Simulation summary

Si (elemental silicon), nitrogen-bismuth pair (N_i–Bi_Si), charge +2, Cs symmetry, local vibrational mode: the 3rd highest of 3, mostly of atoms other than the defect's N
functional: HSE06 at r2SCAN's lattice
harmonic wavenumber (64-site cell, one k-point): 549 cm-1

hydroxylated monoclinic HfO2(-111), with 2.3 terminal OH and 2.3 bridging OH per nm², band of the bend of OH bonded to two Hf (the lower in wavenumber of 2 such; 2 modes per cell) at the reacting site before the step O-H* + Hf(OMe)4 → O-Hf(OMe)3* + MeOH, 1.3 nm² cell
functional: DFT-PBEsol
remark: such values missed their lab check in r2SCAN+rVV10
harmonic wavenumber (intensity-weighted mean): 1015 cm-1

α-cristobalite SiO2(101) surface with 4.9 single silanol groups per nm², band of the O-H stretch of OH bonded to Si (the higher in wavenumber of 2 such; 2 modes per cell) at the reacting site after the step Hf-O-H* + HfCl4 → Hf-O-HfCl3* + HCl (earlier: HfCl4 binds at O-H and loses Cl as HCl, then H2O replaces the grafted group's Cl with OH, releasing HCl (three times)), in-plane cell area of 1.6 nm²
functional: rev-vdW-DF2
remark: such values missed their lab check in r2SCAN+rVV10; the product may have lower forms
harmonic wavenumber (intensity-weighted mean): 3653 cm-1

(0001)-oriented β-Si3N4 with 6.0 NH2 and 6.0 NH surface species per nm², band of the N-H stretch of weakly hydrogen-bonded NH bonded to Hf and Si (one mode per cell) at the reacting site after the step N-H* + Hf(NEtMe)4 → N-Hf(NEtMe)3* + HNEtMe, in-plane cell area of 1.5 nm²
functional: rev-vdW-DF2
remark: such values missed their lab check in r2SCAN+rVV10; the product may have lower forms
harmonic wavenumber: 3402 cm-1

GaN (gallium mononitride), nitrogen-sulfur pair (N_i–S_N), charge 0, Cs symmetry, local vibrational mode: the 2nd highest of 4
functional: DFT-r2SCAN
harmonic wavenumber: 819 cm-1
harmonic wavenumber (¹⁵N in place of ¹⁴N at the defect's N): 798 cm-1

hydroxylated α-Al2O3(0001), with 15.3 bridging OH per nm², band of the O-H stretch of OH bonded to two Al (the higher in wavenumber of 2 such; 7 modes per cell), 1.4 nm² cell
functional: DFT-PBEsol
remark: such values missed their lab check in r2SCAN+rVV10
harmonic wavenumber (intensity-weighted mean): 3758 cm-1

4H-carborundum, fluorine-aluminum pair (F_i–Al_Si), 4H polytype, charge 0, Cs symmetry, local vibrational mode: the 3rd highest of 4, mostly of atoms other than the defect's F and Al, in a phonon gap
functional: DFT-r2SCAN
remark: its lab check passed, but had no case like this
harmonic wavenumber: 703 cm-1
harmonic wavenumber (¹³C in place of ¹²C at a C 2.36 Å from the defect's Al): 685 cm-1